Calculated properties

Within RPBE, AgGaH<sub>6</sub>K<sub>2</sub> in #225 (pressurized to 6 GPa) is found to have a near-Fermi-level density of states (DOS, window half-width ≈ 0.2 eV) of 0.090 states/eV per atom.

Sb2Fe2P3Cl3 in Pmm2 was studied in rSCAN, where its near-Fermi-level density of states (DOS, window half-width ≈ 0.2 eV) equals 0.500 states/eV per atom, its spin polarisation in the vicinity of the Fermi level equals -38.68 % and its largest atomic spin magnetic moment equals 3.245 μ_B.

An atomically thin sheet of iron(II) selenide (under an in-plane biaxial strain of +3%) was studied in GGA-PBE (remark: doubtful), where its near-Fermi-level density of states (DOS, window half-width ≈ 0.2 eV) equals 0.613 states/eV per atom, its total energy per atom referenced to zero strain equals 13.29 meV/atom and its average in-plane stress σ<sub>2D</sub> (+ tensile, − compressive) equals 2.165 N/m.

Within GGA-PBEsol, PdPt<sub>3</sub>Si<sub>4</sub> in #38 (uniaxial [010] strain of +2%, laterally clamped) (remark: doubtful) is found to have a near-Fermi-level density of states (DOS, window half-width ≈ 0.2 eV) of 0.144 states/eV per atom.

Within LAK, Al<sub>2</sub>B<sub>2</sub>N<sub>3</sub>Sb in #156 is found to have a near-Fermi-level density of states (DOS, window half-width ≈ 0.2 eV) of 0.182 states/eV per atom.

Within GGA-PBE, Li<sub>2</sub>O<sub>6</sub>OsTa in #146 (ε<sub>biax</sub> = -1.2% in the (0001) plane) is found to have a near-Fermi-level density of states (DOS, window half-width ≈ 0.2 eV) of 0.258 states/eV per atom, a spin polarisation in the vicinity of the Fermi level of 31.89 %, a largest atomic spin magnetic moment of 1.827 μ_B, a total energy per atom referenced to zero strain of 2.435 meV/atom and a mean in-plane normal stress in the tension-positive convention of -2.727 GPa.

dinickel boride in #140 was studied in GGA-PBEsol, where its near-Fermi-level density of states (DOS, window half-width ≈ 0.2 eV) equals 0.630 states/eV per atom.

cubic Laves phase Co<sub>2</sub>Ti was studied in GGA-PBE, where its near-Fermi-level density of states (DOS, window half-width ≈ 0.2 eV) equals 1.341 states/eV per atom.

FeVS2Se2 in P-6m2 was studied in rVV10, where its near-Fermi-level density of states (DOS, window half-width ≈ 0.2 eV) equals 0.621 states/eV per atom, its spin polarisation in the vicinity of the Fermi level equals -27.61 % and its largest atomic spin magnetic moment equals 1.708 μ_B.

CaGa<sub>2</sub> in #74 was studied in LDA, where its near-Fermi-level density of states (DOS, window half-width ≈ 0.2 eV) equals 0.318 states/eV per atom.

An atomically thin sheet of CIY (uniaxially strained by +1.5% along a shortest lattice vector) was studied in LDA, where its near-Fermi-level density of states (DOS, window half-width ≈ 0.2 eV) equals 0.265 states/eV per atom.

Within GGA-PBEsol, an atomically thin sheet of niobium diselenide (under an in-plane biaxial strain of +1%) is found to have a near-Fermi-level density of states (DOS, window half-width ≈ 0.2 eV) of 0.905 states/eV per atom, a total energy per atom referenced to zero strain of 2.171 meV/atom and an average in-plane stress σ<sub>2D</sub> (+ tensile, − compressive) of 1.234 N/m.